DFT results

Compound	Space group	Case	Functional	Result
C	Fd-3m	Fe migration by the interstitial mechanism, diamond-cubic, charge 0, unpaired electrons: 2	HSE06	migration barrier in all three dimensions 0.65 eV
β-Ga2O3	-	vacancy-assisted diffusion of substitutional S on O sites, 2+ charge state	HSE06	migration energy along [0 1 0] 2.10 eV; highest transition-state energy among solute hops 1.29 eV